Computed values

the second transition state in the aqueous cleavage of the Ga-Sb bond of GaCl2(H2O)-SbH2 (a cluster model of GaSb) by OH⁻, 3 further explicit waters, etchant at 1 mol/L, hydrolysis; at this point: H transfer | B3LYP-D4/C-PCM | Ga-Sb distance (bond to the leaving group): 4.402 Å | magnitude of the imaginary frequency: 1271 cm-1